c-diindium trioxide, C–H defect pair (C(O)–Hᵢ), net magnetization 0 μB (q = +3), 1 μB (q = +2), metastable geometry for q = +3
functional: DD-r²SCAN
remark: it has rearranged away from the named sites; one charge is never the lowest (negative U)
trap level E_t − E_v (3+/2+): 1.72 eV
trap depth E_c − E_t (3+/2+): 1.80 eV

triclinic ordered GeSe₀.₇₅S₀.₂₅ (space group P-1, no. 2), Li-for-Ge substitution (Li(Ge)), ordered alloy, Wyckoff 2i, site coordination 1 S + 2 Se, d_avg = 2.53 Å
functional: r²SCAN+rVV10 with HSE06 band edges + a hydrogenic model with r²SCAN's band mass
remark: this method missed its lab check
trap level E_t − E_v (0/-): 0.04 eV
trap depth E_c − E_t (0/-): 1.41 eV

cassiterite (tin(IV) oxide), Al–Sb defect pair (Al(Sn)–Sb(Sn)), most stable geometry for each charge state
functional: HSE06
remark: its two charges lie on unlike sites or axes; not checked against measurements
trap level E_t − E_v (+/0): 0.43 eV
pressure coefficient of the energy separation from the VBM up to the (+1/0) level: -6 meV/GPa
pressure coefficient of the (+1/0) transition level relative to the conduction band, as depth below the CBM: 61 meV/GPa

4H-carborundum, Al–Al defect pair (Al(Si)–Al(Si)), most stable geometry for each charge state
functional: r2SCAN
remark: the spin is unsure; its two charges lie on unlike sites or axes; not checked against measurements
trap level E_t − E_v (0/-): 0.20 eV
pressure coefficient of the energy separation from the VBM up to the (0/-1) level: 1 meV/GPa
pressure coefficient of the (0/-1) transition level relative to the conduction band, as depth below the CBM: 2 meV/GPa

ZnO (zinc monoxide), C-for-O substitution (C(O)), net magnetization 0 μB (q = +6), 1 μB (q = +5), metastable geometry for q = +6
functional: DD-r²SCAN
remark: one charge is never the lowest (negative U); an unsure charge correction
trap level E_t − E_v (6+/5+): 1.32 eV
trap depth E_c − E_t (6+/5+): 2.03 eV

hexagonal lanthanum sesquioxide (space group P-3m1, no. 164), C-for-La substitution (C(La)), spin magnetic moments of 0 and 1 μB in charge states +1 and 0, respectively
functional: HSE06
remark: one charge is never the lowest (negative U)
trap level E_t − E_v (+/0): 4.73 eV
trap depth E_c − E_t (+/0): 0.51 eV

GaP (gallium monophosphide), Au-for-Ga substitution (Au(Ga))
functional: DD-RSH-CAM
remark: spin-orbit coupling matters here, and is left out; may be too deep; less sure for a partly filled d or f shell
trap level E_t − E_v (0/-): 0.69 eV
trap depth E_c − E_t (0/-): 1.62 eV
trap level E_t − E_v (-/2-): 1.21 eV
trap depth E_c − E_t (-/2-): 1.10 eV

orthorhombic HfO₂ (hafnium(IV) oxide) (space group Pca2₁, no. 29), Sc–Sc defect pair (Sc(Hf)–Sc(Hf)), most stable geometry for each charge state
functional: DD-r²SCAN
remark: the pair may not be bound; its two charges lie on unlike sites or axes; not checked against measurements
trap level E_t − E_v (0/2-): 1.61 eV
pressure coefficient of the energy separation from the VBM up to the (0/-2) level: -4 meV/GPa
pressure coefficient of the (0/-2) transition level relative to the conduction band, as depth below the CBM: 15 meV/GPa